B$_2$SSe (No. 156) | r²SCAN+rVV10 | net moment: 0.00 μB per atom